DFT results

## Ni5GeB [P4/mmm]
r2SCAN results
unscreened free-electron (Drude) plasma energy: 3.69 eV
lowest bare plasma energy over all polarisations: 3.53 eV
first (lowest) plasmon energy: 17.79 eV
plasmonic figure of merit −ε′/ε″ at 633 nm: 0.18
solar absorptivity of the opaque material: 37 %
luminous transmittance of a 10 nm thick film: 19 %